Within transition-state theory on r²SCAN+rVV10 with PBEsol's prefactor, a single Rh adatom at a B-type step on Rh(111) with 50% Ru in the edge row, at every other site (remark: this method missed its lab check on barriers; the slab's magnetism may be an artefact; the added element's arrangement is assumed; the prefactor is assumed, and may be tenfold off) is found to have a push-out rate per path for descending the step at 25 °C of 9.1e+09 s⁻¹, a push-out rate per path for descending the step at 100 °C of 2.8e+10 s⁻¹ and a push-out rate per path for descending the step at 250 °C of 9.9e+10 s⁻¹.

An interstitial Ir atom (Ir_i) in α-Al2O3 (spin state with total moment 0 μB for defect charge +3 and 1 μB for defect charge +2, metastable form of the defect at charge +3) was studied in HSE06 hybrid DFT (remark: the same atoms are lower as another defect; from an extrapolated curve; such barriers missed their lab check, and real ones can be far lower), where its height of the crossing point above the initial-state minimum in the configuration coordinate diagram, electron capture at q = +3 equals 0.78 eV.